| crystal | symmetry | method | result |
|---|---|---|---|
| orthorhombic Co4Ta3Ge4 | #71 | r2SCAN | formation energy per atom -0.24 eV atom⁻¹ |
| rhombohedral Ga4Ca2SrO9 | #155 | HSE06 | calculated band-gap energy 4.17 eV |